First-principles data

Cs2S5 [C2/m]
functional: DFT-r2SCAN
mean first-shell distance ⟨R⟩ for the S site: 2.617 Å

LaCu3Sb2 [P-3m1]
functional: PET-OMat-S (machine-learned potential)
ΔHf: -0.36 eV atom⁻¹

Pd12Sn3Sb [Fmm2]
functional: PET-MAD-S 1.6 (machine-learned potential)
average volume per atom: 16.1 Å3/atom

FeN [F-43m], on the lattice of ZnN
functional: DFT-r2SCAN
remark: doubtful
C44: 65.20 GPa

LuTaSe4 [P2/c], at 0.5 GPa
functional: DFT-r2SCAN
calculated bandgap energy: 0.76 eV

BaNiCl6 [R-3m]
functional: DFT (LDA)
average volume per atom: 21.8 Å3/atom

Mg2Cu [Fm-3m], lattice fixed to that of Mg2Ni
functional: DFT-PBEsol
electronic DOS in a window of about ±0.2 eV centered on the Fermi energy: 0.444 states/eV per atom
mean Fermi speed: 9.828 10⁵ m/s
Hill shear modulus: 14.09 GPa
isotropic Young's modulus in the Voigt–Reuss–Hill (VRH) scheme: 39.40 GPa
C11: 99.11 GPa
C12: 46.93 GPa

Nb6CuP2 [P-62m]
functional: TM
average volume per atom: 15.8 Å3/atom